First-principles data

β-Si3N4, Ta incorporated on the Si sublattice, charge 0, spin 1/2, about Cs symmetry, nucleus: Ta with 5 N at 1.94 to 2.73 Å, part of the defect and with the most spin | DD-PBE0 on HSE06 geometries (remark: transition-metal guests' couplings missed their lab check; the orbital term is left out, and may be large; the isotropic part lacks core polarization) | A_dip(¹⁸¹Ta) (A∥ = A_iso + 2A_dip): 62.3 MHz
4H-SiC [P63mc], interstitial Ta, 4H polytype, charge 0, spin 1/2, about C3v symmetry, nucleus: Ta with 6 C at 2.19 to 2.36 Å and 6 Si at 2.25 to 2.48 Å, part of the defect and with the most spin | HSE06 (remark: transition-metal guests' couplings missed their lab check; the orbital term is left out, and may be large; the isotropic part lacks core polarization; in a test radical the isotropic part was over 25% off the all-electron value) | A_dip(¹⁸¹Ta) (A∥ = A_iso + 2A_dip): 29.8 MHz